Compound, Symmetry, System, Theory, ¹⁴N NQCC [MHz], Spin-up minus spin-down electron count in the atom's Voronoi cell [electrons]
wurtzite AlN, P63mc, "Ga on Al's site next to Li on Al's site, charge -1, spin 1/2, about Cs symmetry, nucleus: N with 3 Al at 1.82 to 1.84 Å and 1 Li at 1.95 Å, 3.36 Å from the atom with the most spin", r2SCAN on HSE06 geometries, -0.57, 0.031